Formula  Method  Remark  VBO (film − the substrate) [eV]  CBO (film − the substrate) [eV]
KH (100) (Fm3̄m)/Ta₃N₅ (001) (Cmcm) interface  r2SCAN+rVV10 with HSE06 band edges  -  -1.22  1.06
Ca₂Ge (100) (Pnma)/SrSi₆N₈ (100) (Imm2) interface, fit 2  r2SCAN+rVV10 with HSE06 band edges  -  2.77  -0.980
ZnWO₄ (110) (P2/c)/InP (110) (F4̄3m) interface  r2SCAN+rVV10 with HSE06 band edges  -  -3.00  -0.0379
Pnma GdAlO3(001) on R-3c LaAlO3(11-20)  r2SCAN+rVV10 with HSE06 band edges  4f levels left out  0.0657  1.66
ZnSe (111)B (F4̄3m)/Ag₃PSe₄ (010) (Pmn2₁) interface, fit 2  r2SCAN+rVV10 with HSE06 band edges  -  0.276  1.29
CdO (100) (Fm3̄m)/LaAlO₃ (100) (Pm3̄m) interface  r2SCAN+rVV10 with HSE06 band edges  -  -0.208  -4.20
GaAs (110) (F4̄3m)/Ba₂MgWO₆ (110) (Fm3̄m) interface  r2SCAN+rVV10 with HSE06 band edges  -  3.21  0.224
LiBr (100) (Fm3̄m)/Sr₂NI (101̄1) (R3̄m) interface  r2SCAN+rVV10 with HSE06 band edges  -  -3.13  0.207
In₂O₃ (110) (Ia3̄)/BeSe (110) (F4̄3m) interface  r2SCAN+rVV10 with HSE06 band edges  -  -2.42  -3.15
CdS (0001)A (P6₃mc)/Bi₂Se₃O₁₀ (100) (C2/c) interface  r2SCAN+rVV10 with HSE06 band edges  -  1.33  -1.17
ZnS (110) (F4̄3m)/Sm₂O₂Se (011̄1) (P3̄m1) interface  r2SCAN+rVV10 with HSE06 band edges  4f levels left out  -0.666  -0.233
FeBO₃ (0001) (R3̄c)/Te₂O₅ (100) (P2₁) interface  r2SCAN+rVV10 with HSE06 band edges  -  0.380  0.778
Pnma GdScO3(001) on F-43m CdTe(110)  r2SCAN+rVV10 with HSE06 band edges  4f levels left out  -1.85  3.14
ZnTe (110) (F4̄3m)/InAs (110) (F4̄3m) interface  r2SCAN+rVV10 with HSE06 band edges  -  -0.145  1.60
MgO (100) (Fm3̄m)/InGaP₂ (100) (P4̄m2) [zincblende (110)] interface  r2SCAN+rVV10 with HSE06 band edges  -  -1.96  2.96
NaCl (110) (Fm3̄m)/BP (110) (F4̄3m) interface  r2SCAN+rVV10 with HSE06 band edges  -  -3.76  0.975